Calculated properties

We ran r2SCAN meta-GGA on Sc₃CoSn (space group P6₃/mmc, No. 194) and found that its K0 is 71 GPa.
We ran r2SCAN meta-GGA on Pd₇Sb₃ (space group C2/m, No. 12) and found that its plasma frequency is 4.23 eV, its vF,rms is 5.20 ×10⁵ m/s, its λ × ρ0 is 15.4 ×10⁻¹⁶ Ω m², its minimum plasma frequency is 3.63 eV, its largest principal plasma frequency is 4.54 eV and its ρ0λ along the best axis is 13.2 ×10⁻¹⁶ Ω m².
When Y₄CoCr₃O₁₂ (space group P1̄, No. 2) is calculated with r2SCAN+U, the shortest Co–O distance is 1.94 Å, the shortest Cr–O distance is 1.96 Å and the shortest Y–O distance is 2.23 Å.
We ran r2SCAN meta-GGA on Pd3Ag4Bi (space group I4/mmm) and found that its unscreened free-carrier plasma energy ħω_p is 5.30 eV, its minimum unscreened plasma energy over polarizations is 4.68 eV, its −ε1/ε2 at 633 nm is 0.60, its solar energy absorption of an opaque layer is 32 %, its luminous transmittance T_lum for a 10 nm thin film is 27 % and its spectral width of the hyperbolic regime is 0.00 eV.